formula; symmetry; case; functional; remark; result; measured
chalcopyrite-type CuPN₂ (101) with an α-Al (100) overlayer; -; -; r2SCAN+rVV10 with HSE06 band edges; this method failed a lab check: a barrier's change between two metals on one substrate; "electron barrier 1.97 eV; hole barrier 1.32 eV"; -
MgZn4Se5; I-4; -; HSE; -; "calculated least direct gap 2.65 eV; calculated band gap with spin-orbit coupling 2.51 eV"; -
fcc platinum (111) deposited on tetragonal indium bismuthide (001), fit 2; -; -; r2SCAN+rVV10; -; "work of separation 1.73 J/m²; shortest distance across 2.62 Å; contact potential 1.36 eV"; -
cubic vanadium nitride (100) deposited on L21 Co₂MnGe (100); -; -; r2SCAN+rVV10; -; "work of separation 4.79 J/m²; shortest distance across 1.88 Å; contact potential -0.407 eV"; -
orthorhombic disilicon dinitride oxide (110) with a bcc lithium (110) overlayer; -; -; r2SCAN+rVV10 with HSE06 band edges; this method failed a lab check: a barrier's change between two metals on one substrate; "electron barrier 2.49 eV; hole barrier 4.16 eV"; -
orthorhombic potassium peroxide (111) deposited on monoclinic scandium niobate (010); -; -; r2SCAN+rVV10; -; "work of separation 0.542 J/m²; shortest distance across 1.95 Å; interface dipole -2.35 eV"; -
zinc (0001) deposited on lithium niobate (112̄0); -; -; r2SCAN+rVV10 with HSE06 band edges; -; electron barrier 0.585 eV; -
CaAs₂P; P1̄; -; r²SCAN; -; "shear modulus 27 GPa; Young's modulus 68 GPa"; -
hexagonal boron nitride (0001) with a hexagonal cobalt (0001) overlayer; -; -; r2SCAN+rVV10 with HSE06 band edges; this method failed a lab check: a barrier's change between two metals on one substrate; "electron barrier 2.41 eV; hole barrier 3.11 eV"; -
nickel (111) deposited on polar orthorhombic hafnia-type zirconia (210); -; -; r2SCAN+rVV10; this method failed a lab check: a work of adhesion's change between two substrates; "work of separation 1.41 J/m²; work of adhesion (at most twice the metal's surface energy) 1.41 J/m²; contact angle 115 degrees"; Ni on ZrO2: work of adhesion 0.9 J/m² (liquid metal)
rutile cobalt(II) fluoride (100) deposited on trigonal CaMg₂Bi₂ (0001); -; -; r2SCAN+rVV10; -; "work of separation 0.969 J/m²; shortest distance across 1.86 Å; interface dipole 1.03 eV"; -
CrGe₂; I4/mmm; spin-restricted; r²SCAN; -; volume 14 Å³ per atom; -
FeSi₃ on zirconia; -; -; r²SCAN; a learned potential made the glass; "work function of the parted electrode 4.76 eV; unrelaxed work of separation 1.49 J/m²"; -
cubic indium phosphide (110) deposited on NaCl-type lutetium nitride (100); -; -; r2SCAN+rVV10; -; "work of separation 0.624 J/m²; shortest distance across 2.38 Å; interface dipole 1.26 eV"; -
P-4m2 InGaSb2(001) [zincblende (100)] on P-3m1 CaCd2Sb2(10-11); -; -; r2SCAN+rVV10; -; "work of separation 0.642 J/m²; shortest distance across 2.84 Å; interface dipole 0.302 eV"; -
vacancy-ordered double perovskite cesium zirconium chloride (100) with a face-centered cubic silver (100) overlayer, fit 4; -; -; r2SCAN+rVV10 with HSE06 band edges; this method failed a lab check: a barrier's change between two metals on one substrate; "electron barrier 1.35 eV; hole barrier 3.58 eV"; -